Calculated properties

rutile TiO2 (P42/mnm), F on O's site next to F on O's site, charge +1, spin 1/2, about C1 symmetry, nucleus: O with 3 Ti at 1.88 to 2.03 Å, 2.03 Å from the atom with the most spin by PBEsol on HSE06 geometries (remark: this charge is never the stable one) => isotropic ¹⁷O HFCC 3.84 MHz, uniaxial hyperfine constant b of the oxygen-17 nucleus (A∥ = a + 2b) -1.74 MHz, atomic spin population (Voronoi partitioning) 0.010 electrons
rutile GeO2 (P42/mnm), Al on Ge's site next to Ga on Ge's site, charge -1, spin 1/2, about Cs symmetry, nucleus: O with 2 Ge at 1.86 to 1.87 Å and 1 Al at 1.88 Å, 2.67 Å from the atom with the most spin, mean of 2 alike by DD-PBE0 on HSE06 geometries => isotropic ¹⁷O HFCC -2.93 MHz, uniaxial hyperfine constant b of the oxygen-17 nucleus (A∥ = a + 2b) -4.18 MHz, e²qQ/h for ¹⁷O 6.35 MHz, atomic spin population (Voronoi partitioning) 0.021 electrons
HfZrO₄ (HZO) (Pc, #7), Hᵢ–Mg_Hf center, polar orthorhombic phase, Hf and Zr in alternate (001) planes, charge 0, spin 1/2, about C1 symmetry, nucleus: O with 1 Mg at 2.10 Å, 1 Hf at 2.27 Å and 1 Zr at 2.27 Å, with the most spin by DD-PBE0 on HSE06 geometries (remark: this charge is never the stable one) => isotropic ¹⁷O HFCC -43.0 MHz, uniaxial hyperfine constant b of the oxygen-17 nucleus (A∥ = a + 2b) -123 MHz, e²qQ/h for ¹⁷O -14.1 MHz, atomic spin population (Voronoi partitioning) 0.827 electrons
periclase (magnesium oxide), Vac_Mg–Ga_Mg center, charge +1, spin 1, about C2v symmetry, nucleus: O with 5 Mg at 2.02 to 2.06 Å, 3.06 Å from the atom with the most spin, mean of 2 alike by r2SCAN on HSE06 geometries (remark: in a test radical the isotropic part was over 25% off the all-electron value) => isotropic ¹⁷O HFCC -6.12 MHz, uniaxial hyperfine constant b of the oxygen-17 nucleus (A∥ = a + 2b) -4.03 MHz
theta-alumina, Hᵢ–Vac_Al center, charge +1, spin 3/2, on the Al site with 4 O at a mean 1.77 Å, about Cs symmetry, nucleus: O with 3 Al at 1.80 to 1.94 Å, 3.0 Å from the atom with the most spin, mean of 2 alike by HSE06 => isotropic ¹⁷O HFCC -14.0 MHz, uniaxial hyperfine constant b of the oxygen-17 nucleus (A∥ = a + 2b) -26.4 MHz, e²qQ/h for ¹⁷O -6.67 MHz, asymmetry parameter η 0.42, atomic spin population (Voronoi partitioning) 0.481 electrons, s-projected spin magnetization within the atom's PAW sphere 0.009 electrons
tetragonal ZrSiO₄ (zirconium silicate) (I4₁/amd, #141), N_O–La_Zr center, charge 0, spin 1, about Cs symmetry, nucleus: O with 1 Si at 1.58 Å, 1 Zr at 2.15 Å and 1 La at 2.47 Å, 2.67 Å from the atom with the most spin by r2SCAN on HSE06 geometries (remark: the ground state is unsure; in a test radical the isotropic part was over 25% off the all-electron value) => isotropic ¹⁷O HFCC -1.42 MHz, uniaxial hyperfine constant b of the oxygen-17 nucleus (A∥ = a + 2b) -2.00 MHz
monoclinic gallium oxide, Ti_Ga–Li_Ga center, charge +2, spin 3/2, on the Ga site with 4 O at a mean 1.84 Å and the Ga site with 6 O at a mean 2.00 Å, about Cs symmetry, nucleus: O with 1 Li at 1.89 Å and 2 Ga at 1.89 to 2.01 Å, 2.99 Å from the atom with the most spin, mean of 2 alike by PBEsol on HSE06 geometries (remark: the ground state is unsure) => isotropic ¹⁷O HFCC -11.0 MHz, uniaxial hyperfine constant b of the oxygen-17 nucleus (A∥ = a + 2b) -31.9 MHz, e²qQ/h for ¹⁷O -7.92 MHz, atomic spin population (Voronoi partitioning) 0.638 electrons
monoclinic ZrO2 (P21/c), N on O's site next to Si on Zr's site, charge +2, spin 1/2, on the O site with 3 Zr at a mean 2.09 Å, about C1 symmetry, nucleus: O with 1 N at 1.36 Å and 2 Zr at 2.08 to 2.20 Å, 1.36 Å from the atom with the most spin by HSE06 => isotropic ¹⁷O HFCC -18.9 MHz, uniaxial hyperfine constant b of the oxygen-17 nucleus (A∥ = a + 2b) -31.8 MHz, e²qQ/h for ¹⁷O -10.7 MHz, asymmetry parameter η 0.16, atomic spin population (Voronoi partitioning) 0.175 electrons, s-projected spin magnetization within the atom's PAW sphere 0.003 electrons
wurtzite zinc oxide (P6₃mc, #186), Hᵢ–Ag_Zn center, charge +1, spin 1/2, about Cs symmetry, nucleus: O with 4 Zn at 1.99 to 2.00 Å, 2.99 Å from the atom with the most spin by DD-PBE0 on HSE06 geometries (remark: sensitive to the k-mesh) => isotropic ¹⁷O HFCC -3.76 MHz, uniaxial hyperfine constant b of the oxygen-17 nucleus (A∥ = a + 2b) -1.74 MHz, e²qQ/h for ¹⁷O -0.64 MHz, atomic spin population (Voronoi partitioning) 0.010 electrons
m-hafnium oxide, Cuᵢ–Lu_Hf center, charge -1, spin 1/2, about C1 symmetry, nucleus: O with 4 Hf at 2.08 to 2.30 Å and 1 Cu at 2.22 Å, 2.22 Å from the atom with the most spin by PBEsol on HSE06 geometries (remark: this charge is never the stable one) => isotropic ¹⁷O HFCC -46.2 MHz, uniaxial hyperfine constant b of the oxygen-17 nucleus (A∥ = a + 2b) -10.2 MHz, e²qQ/h for ¹⁷O 1.25 MHz, atomic spin population (Voronoi partitioning) 0.076 electrons
α-quartz SiO2 (P3221), Tc on Si's site, charge +1, spin 1, about C2 symmetry, nucleus: O with 2 Si at 1.60 to 1.62 Å, 3.53 Å from the atom with the most spin, mean of 2 alike by r2SCAN on HSE06 geometries (remark: in a test radical the isotropic part was over 25% off the all-electron value) => isotropic ¹⁷O HFCC -0.67 MHz, uniaxial hyperfine constant b of the oxygen-17 nucleus (A∥ = a + 2b) -0.33 MHz
hexagonal lanthanum oxide, Vac_O–Zr_La center, charge +2, spin 1/2, on the O site with 4 La at a mean 2.39 Å, about C3v symmetry, nucleus: O with 6 La at 2.59 to 2.82 Å, 2.59 Å from the atom with the most spin, mean of 3 alike by r2SCAN on HSE06 geometries (remark: in a test radical the isotropic part was over 25% off the all-electron value) => isotropic ¹⁷O HFCC -6.49 MHz, uniaxial hyperfine constant b of the oxygen-17 nucleus (A∥ = a + 2b) -0.84 MHz